Simulation summary

compound & space group & case & theory & result \\
\hline
PtZrSi (0 0 1) & Pnma & 7.5 Å film & PET-OMAD-S (machine-learned potential) & surface energy σ 2.4 J/m² \\
Zn2SSe & P3m1 & - & DFT-LDA & formation energy per atom -0.7 eV atom⁻¹ \\
Al2GaIn5P8 & Fmm2 & - & GGA-PBEsol & mean atomic volume 23 Å^3/atom \\
TlCsClI (1 1 0) & P4mm & 13.7 Å film & GGA-PBEsol & VBM depth below vacuum 4.9 eV \\
WMoTaZrSi8 & P2 & - & r2SCAN meta-GGA & theoretical E_gap 0.0 eV \\
LiGaSe2 & R3m & (11-20) surface, 4.1 Å film & GGA-PBE & VBM depth below vacuum 6.3 eV \\
Bi2Pb2Te5 & P-3m1 & neutral lead self-interstitial, 36-atom cell & r2SCAN+rVV10 & maximum host-atom displacement 0.515 Å \\
InAlSc3N5 & Imm2 & - & PET-OMat-S (machine-learned potential) & mean atomic volume 11 Å^3/atom \\
TlNi2S2 (1 0 1) & I4/mmm & 10.7 Å film & r2SCAN meta-GGA & vacuum work function 4.9 eV \\
Zn3Mg2O5 & Cm & - & MACE-MPA-0 (machine-learned potential) & Voigt–Reuss–Hill shear modulus 44.03 GPa; VRH Young's modulus 118.1 GPa \\
Y2CN3Br & Cmmm & O substituting for N (next to 4 Y), 1 in 12 & GGA-PBE & unit-cell parameter a 9.212 Å; cell parameter along the b axis 13.23 Å; length of lattice vector c 3.755 Å; average distance from the dopant site to its 4 nearest neighbors 2.256 Å; relative change in volume per atom -0.016 % \\
AlGa3N2P2 (0 1 0) & Cm & 8.8 Å film & r2SCAN+D3(BJ) & electron affinity χ 3.8 eV \\